Computed values

[transition-state theory on optB88-vdW//r2SCAN+rVV10 (no better than guessing on published processes)] W(110) (bare) against a-Si3N4 terminated by NH2 at 4.3 per nm² and NH at 4.3 per nm², initial uptake of Mo(CO)6 after the inhibitor trichloro(propyl)silane (100 Pa; a layer with a one-molecule gap in each cell wherever it stays), precursor pressure at the surface 10 Pa (remark: r2SCAN+rVV10 missed its lab check on sticking probabilities; first steps on ideal surfaces, not a film's selectivity; one patch of a glass that a learned potential made; the slab has a lower form; this approach missed its lab check on selectivity; uptake on Si3N4 may be too low; uptake on W(110) is rough): decadic logarithm of the uptake rate ratio r(W(110))/r(Si3N4) at 150 °C = 19.8, decadic logarithm of the uptake rate ratio r(W(110))/r(Si3N4) at 250 °C = 16.8